* CoRuTaTi (P4mm): PBEsol formation energy -0.39 eV per atom
* SiGeN2O (Cc): LDA (remark: doubtful: it includes the strain energy of another functional's geometry) formation energy -1.35 eV per atom
* Sc2Te3 (scandium(III) telluride) (R-3m): MACE-MPA-0+D3(BJ) (machine-learned potential) formation energy -1.17 eV per atom
* Ni3TeP3Cl3 (R3): LDA (remark: doubtful: it includes the strain energy of another functional's geometry) formation energy -0.27 eV per atom
* Al3GaN4 (Pm): optB88-vdW (remark: doubtful: it includes the strain energy of another functional's geometry) formation energy -1.42 eV per atom
* GaCu2ScO4 (P-3m1): r2SCAN formation energy -2.02 eV per atom
* In2GaAs3 (Imm2): PBEsol formation energy -0.23 eV per atom
* sulvanite-type Cu3TaSe4 (P-43m): PBEsol formation energy -0.48 eV per atom
* CuNi3I8 (C2/m), sheet, 1 layer: PBE+D3(BJ) formation energy -0.32 eV per atom
* Mo3NbTa (R3m): PET-OMat-S (machine-learned potential) formation energy -0.13 eV per atom
* TiWN (Cm): PET-MAD-S 1.6 (machine-learned potential) formation energy -0.93 eV per atom
* W2Se3Te (Pmn21), sheet, 1 layer: PET-OMAD-S (machine-learned potential) (remark: doubtful: it includes the strain energy of another functional's geometry) formation energy -0.43 eV per atom